Simulation summary

aqueous [Hf(C7H4O3)(OH)2(H2O)3], distorted capped trigonal prismatic, singlet, ligand bound by 1 carboxyl O and 1 phenolic O; ligand, in any protonation state: salicylate | ωB97M-V/SMD//B3LYP-D4 with no outer waters | intrinsic atomic orbital charge on Hf: 1.72 e | intrinsic atomic orbital charge on the salicylate ligand: -1.24 e | mean intrinsic atomic orbital charge per water ligand: 0.18 e | mean intrinsic atomic orbital charge per hydroxide ligand: -0.50 e | intrinsic atomic orbital charge on the most positive H: 0.439 e
aqueous cleavage of the Si-O bond of Si-OH at a corner of the cage Si4O6, whose other corners bear H (a cluster model of SiO2) by HF, 3 additional explicit H₂O, etchant at 1 mol L⁻¹, associative reaction path | r2SCAN-D4/SMD//B3LYP-D4 (remark: this method missed its lab check; the change with temperature is unreliable) | log10 of the Eyring rate per bond in s⁻¹ (80 °C, 1 mol/L of etchant): 5.5
(0001) face of beta-Si₃N₄ carrying 6.0 NH₂ sites and 6.0 NH sites per nm², band of the symmetric N-H stretch of weakly hydrogen-bonded NH2 bonded to Si (2 modes per cell) at the reacting site after the step N-H* + SiPh(OMe)3 → N-SiPh(OMe)2* + MeOH, supercell cross-section 1.5 nm² | DFT (PBEsol) (remark: not checked against measurements; the product may have lower forms) | infrared intensity (per cell, field normal to the surface): 11 km/mol
aqueous cleavage of the Si-N bond of Si(OPO(OH)2)(OH)2-NHSiH3 (a cluster model of nitride in phosphoric acid) by OH⁻ with N(CH3)4⁺, explicit solvation by 3 extra waters, 1 molar etchant in preassociated form, associative channel | PBE0-D3(BJ)/SMD//B3LYP-D4 (remark: this method missed its lab check; ωB97M-V's Si-N barriers are far below those from measured etch rates) | Gibbs energy barrier at 25 °C (largest rise from the reactants or any minimum reached first): 65.1 kJ/mol | log10 of the Eyring rate per bond in s⁻¹ (25 °C, 1 mol/L of preassociated etchant): 1.4
fluorine-passivated Ge(100)-2×1 surface with one fluorine atom on each dimer atom, etch step (*Ge)2GeF2 + Br2(g) → (*Ge)GeBrF2 + *GeBr (Br2 breaking the Ge-Ge back bond; once the site has reacted with 1 F2), supercell cross-section 1.28 nm² | r2SCAN+rVV10 (remark: its k-points omit Γ, so the gap may be too wide) | highest occupied level of the slab (before the step, relative to vacuum): -7.32 eV | lowest unoccupied level of the slab (before the step, relative to vacuum): -5.96 eV | highest occupied level of the slab (after the step, with any gaseous product gone, relative to vacuum): -7.31 eV | lowest unoccupied level of the slab (after the step, with any gaseous product gone, relative to vacuum): -5.93 eV
amorphous Ga-Zn mixed oxide with a molar Ga-to-Zn ratio of 1:1, O atom (bonded to 2 Ga and 1 Zn at 1.81 to 1.93 Å), quenched, defect-free, sample ID 6 | r2SCAN meta-GGA (remark: such values missed their lab check; a learned potential made the glass) | quadrupole coupling C_Q of ¹⁷O: 4.78 MHz | field-gradient asymmetry η: 0.68
the reaction Al(N(CH3)2)Cl* → Al(N(CH3)2)* + Cl* on Al/Cu-terminated θ-CuAl2(101) | r2SCAN+rVV10//rev-vdW-DF2 (remark: the same calculation in rev-vdW-DF2 missed its lab check) | activation barrier from the adsorbed reactant: 0.86 eV
RhSi (#62), Zn incorporated on the Rh sublattice (Zn_Rh), Δμi ≤ 0 and vacancy E_f ≥ 0 as the only bounds on the rich limits, no limits from other compounds | optB86b-vdW on r2SCAN geometries (remark: not checked against measurements) | solution energy (Rh-rich, Zn from bulk Zn): 1.94 eV | solution energy (Si-rich, Zn from bulk Zn): 0.37 eV
As vacancy near the interface of Al₂O₃ on an As-terminated GaAs(001) surface, 3.6 Å into the GaAs from interface 1, the upper As-terminated (001) face of GaAs against Al2O3, at a site bonded to 4 Ga | HISS (remark: one site in one model; the defect moves or rebonds away from this site; not converged with the cell's size; the same calculation in HSE06 missed its lab check) | effective correlation energy U (charge -1): 0.65 eV | effective correlation energy U (charge -2): 0.04 eV
gas-phase oxidative addition TaHCp2 + NH3 → TaH2(NH2)Cp2 | PW6B95-D3(BJ)//ωB97X-D3(BJ) (remark: the same calculation in ωB97M-V missed its lab check on activation energies; strong spin-orbit coupling is left out) | activation enthalpy at 298 K (from separated reactants, singlet path): 20.0 kJ/mol
ferroelectric o-phase (Pca21) Hf₀.₅Zr₀.₅O₂ (001) layer between two grounded W (110) contacts, 8 cation planes thick, ordered alloy, bcc W strained to fit the film, abrupt single-domain model, polarization counted from cubic fluorite, with Mo in place of all the outermost cations and 1 O added for each outermost cation at its top interface, polarized away from the top interface, planes counted from the interface that the polarization points away from | r2SCAN+rVV10 (remark: not checked against measurements) | out-of-plane polar cation-anion offset in cation plane 7: 0.29 Å
amorphous Si₂N₂O slab with 1.7 NH₂/nm², 3.4 OH/nm² and 3.4 NH/nm² on its surface, surface N atom (bonded to H and Si, and to C of the adsorbate; 1.2 Å below the adsorbate-free surface's top heavy atom) beside reacted CF3COOH (inserted into a surface Si-N bond), coverage = 0.85/nm2 | r2SCAN+rVV10 (remark: one small patch, and a learned potential made the glass; the surface is metastable, as it has a lower form; other products may be lower) | bond length N-H: 1.01 Å | bond length N-Si: 1.73 Å | bond length N-C (to the adsorbate): 1.41 Å
diffusion of the O interstitial or interstitialcy along the Σ3 (112)[1-10] symmetric tilt grain boundary in rock-salt TiN | r2SCAN meta-GGA (remark: not checked against measurements) | segregation energy from the same defect in bulk TiN (negative if bound): -5.60 eV
monoclinic HfO₂ (#14), Ti–N defect pair (Ti_Hf–Nᵢ), total magnetic moment 0 μB for q = -1 and 1 μB for q = -2, metastable configuration at q = -1 | HISS (remark: one charge is never the lowest (negative U); such barriers missed their lab check, and real ones can be far lower) | classical capture barrier from the configuration-coordinate curves (electron capture at charge -1): 0.39 eV | Marcus capture barrier (electron capture at charge -1): 0.43 eV
single Sc atom on free-standing monolayer 1H-MoSe₂ with a V_MoSe3 vacancy complex (one Mo and three neighbouring Se, cut from the upper face) | HSE06+rVV10 on r2SCAN+rVV10 geometries (remark: the same calculation in r2SCAN+rVV10 missed its lab check) | binding energy (at its deepest site, against the free atom, positive if bound): 6.38 eV | energy relative to an adatom on the pristine sheet (at its deepest site): -4.77 eV
Rh (Fm-3m), cleavage through a sheet of Se on Rh sites in the (111) plane, 4.0 Se per nm² or 1 per 4 primitive cells of the plane, neutral cell, cut between atomic planes 2.19 Å apart | RPBE on rescaled r2SCAN geometries (remark: not checked against measurements; may be of another magnetic state) | change in the rigid work of separation per Se atom (from the pure crystal's): -1.52 eV | peak traction (in rigid separation, estimated at r2SCAN's peak opening): 22.3 GPa | relative change in the peak traction (from the pure crystal's, estimated at r2SCAN's peak opening): -25.3 %
amorphous Ga-Zn mixed oxide with a molar Ga-to-Zn ratio of 1:2, O atom (bonded to 1 Ga and 2 Zn; 2.92 Å from the defect) at interstitial H (charge -1; as H on metal; nearest metals Zn at 1.7 Å, Ga at 1.8 Å, Ga at 2.7 Å, Zn at 2.8 Å and Zn at 3.0 Å) | r2SCAN meta-GGA (remark: such values missed their lab check; a learned potential made the glass; usually not the lowest form at this charge; includes a lasting rearrangement of the glass) | quadrupole coupling C_Q of ¹⁷O: 4.09 MHz | field-gradient asymmetry η: 0.57
inverse spinel Zn₂SnO₄ (#91), La incorporated on the Sn sublattice (La_Sn), at the chemical-potential limit giving the lowest formation energy, Δμ(La) = -8.19 eV, Δμ(Sn) = -3.41 eV (elemental references) | r2SCAN with HSE06 band edges (remark: a lower state may be missing; not checked against measurements) | formation energy with Fermi level at valence band top (charge +1): 3.82 eV
amorphous In-Zn mixed oxide with a molar In-to-Zn ratio of 1:2, O atom (bonded to 5 Zn at 2.05 to 2.36 Å), quenched, defect-free, sample ID 3 | HSE06 on r2SCAN geometries (remark: such values missed their lab check; a learned potential made the glass) | quadrupole coupling C_Q of ¹⁷O: -2.82 MHz
the gas-phase oxidative addition Rh(CH2CHCH2)(CO)2 + H2S → RhH(CH2CHCH2)(SH)(CO)2 | transition-state theory with Eckart tunneling on ωB97M-V//ωB97X-D3(BJ) (remark: this method missed its lab check on rates; may be far slower at low pressure) | log10 of the reaction probability per collision (100 °C, high-pressure limit): -13.5 | log10 of the reaction probability per collision (200 °C, high-pressure limit): -11.6 | log10 of the reaction probability per collision (300 °C, high-pressure limit): -10.3 | log10 of the reaction probability per collision (400 °C, high-pressure limit): -9.4
bare Si(100) p(2×2) surface with tilted dimers, surface Si atom (bonded to 3 Si, and to O of the adsorbate; 0.4 Å below the adsorbate-free surface's top heavy atom; one of 2 alike) beside intact adsorbed MoO2Cl2, coverage = 0.85/nm2 | PBEsol ΔSCF on r2SCAN+rVV10 geometries (remark: its lab check passed, but had no case like this; at best metastable, as a reacted form is lower) | core-level Si 2p3/2 binding energy (from the vacuum level of the adsorbate-free surface, calibrated to one measured line): 105.08 eV | core-level Si 2p3/2 binding-energy shift (relative to the substrate's own line): 0.74 eV
α-cristobalite SiO2(101) with 4.9 single silanols per nm², band of the C-C stretch of CH3 bonded to C (mixed with the rock of CH3 bonded to C; the higher in wavenumber of 2 such; 3 modes per cell) at the reacting site after the step O-H* + Hf(OiPr)4 → O-Hf(OiPr)3* + iPrOH, 1.6 nm² cell | r2SCAN+rVV10 (remark: such values missed their lab check in r2SCAN+rVV10; the product may have lower forms) | harmonic wavenumber (intensity-weighted mean): 1154 cm-1 | harmonic wavenumber with D in place of H: 914 cm-1
amorphous In-Zn mixed oxide with a molar In-to-Zn ratio of 2:1, Zn atom (bonded to 5 O; 3.99 Å from the defect) at an O vacancy (charge 0; the missing O was bonded to 3 In; nearest metals In at 1.6 Å, In at 2.0 Å, In at 2.4 Å, Zn at 3.1 Å and In at 3.5 Å) | r2SCAN meta-GGA (remark: such values missed their lab check; a learned potential made the glass) | quadrupole coupling C_Q of ⁶⁷Zn: -15.5 MHz | field-gradient asymmetry η: 0.75
Pt (Fm-3m), in shear on (110) along [1-10], other stresses relaxed | r2SCAN meta-GGA (remark: a lower, probably false magnetic state was set aside; past the first instability in r2SCAN) | strain energy (at 21% shear strain): 54.3 meV/atom | strain energy (at 22.8% shear strain): 61.5 meV/atom | strain energy (at 24.5% shear strain): 68.5 meV/atom
1:2:20 reaction of gaseous Ti(C₆H₆)₂, SiHCl₃ and H₂ yielding one formula unit of solid TiSi₂ plus 12 CH₄(g) and 6 HCl(g) | r2SCAN+rVV10//rev-vdW-DF2 (remark: this method missed its lab check, putting depositions too far uphill) | electronic reaction energy: -11.28 eV | reaction free energy with each gas at 1 bar (200 °C): -6.55 eV | reaction free energy with each gas at 1 bar (300 °C): -6.13 eV | reaction free energy with each gas at 1 bar (400 °C): -5.65 eV
NbAl3 (I4/mmm), Zn migration by the vacancy mechanism, on Al's site, paired with a vacancy of Al | r2SCAN meta-GGA (remark: not checked against measurements) | solute-vacancy binding energy (positive if they attract): -0.07 eV
IrO₂ (#136), Ag incorporated on the Ir sublattice (Ag_Ir) | r2SCAN meta-GGA | Bader charge of Ag: 1.22 e | magnetic moment of Ag: 0 μB | relaxation volume: 4.8 Å³ | shortest Ag-O distance: 2.01 Å
[Au(SO₄)(OH)(H₂O)₂](aq), square planar, singlet, ligand bound by 1 sulfuryl O; ligand, in any protonation state: sulfate | ωB97M-V/SMD//B3LYP-D4 with no outer waters | HOMO energy: -10.421 eV | LUMO energy (may be a diffuse state): -1.583 eV | continuum solvation energy: -251.0 kJ/mol | dipole moment: 21.67 D
gaseous Sn(OMe), name: methoxotin | binary-encounter-Bethe (BEB) theory on G0W0 levels//ωB97X-D3(BJ) (remark: not checked against measurements) | electron-impact ionization rate coefficient (Maxwellian electrons, kT = 2 eV): 1.1e-15 m³/s | electron-impact ionization rate coefficient (Maxwellian electrons, kT = 3 eV): 5.2e-15 m³/s | electron-impact ionization rate coefficient (Maxwellian electrons, kT = 5 eV): 2.2e-14 m³/s | electron-impact ionization rate coefficient (Maxwellian electrons, kT = 10 eV): 8.6e-14 m³/s
the gas-phase protolysis GeH2(OH)2 + H2O → GeH(OH)3 + H2 | PBE0-D3(BJ)//ωB97X-D3(BJ) | reaction enthalpy at 298 K: -34.3 kJ/mol
amorphous In-Zn mixed oxide with a molar In-to-Zn ratio of 1:1, In atom (bonded to 6 O; 3.66 Å from the defect) at an O vacancy (charge 0; the missing O was bonded to 2 In and 2 Zn; nearest metals In at 1.7 Å, In at 2.0 Å, Zn at 2.1 Å, Zn at 2.5 Å and In at 3.6 Å) | r2SCAN meta-GGA (remark: such values missed their lab check, which had only other elements; a learned potential made the glass) | quadrupole coupling C_Q of ¹¹⁵In: 27 MHz | field-gradient asymmetry η: 0.81
Mn incorporated on an interfacial Ru lattice site in a commensurate RuAl(110)/Ti(0001) heterostructure, one solute atom per 1.26 nm², with Ti strained -2.2% and -4.2% to fit a 10:18 surface-cell match at 5.3° rotation | r2SCAN meta-GGA (remark: not checked against measurements; an idealized interface, with no sites tried inside the Ti; the conductor would break within itself first) | free-surface segregation energy from a substitutional site in bulk RuAl (negative if bound) (solute on the RuAl fracture surface): -0.56 eV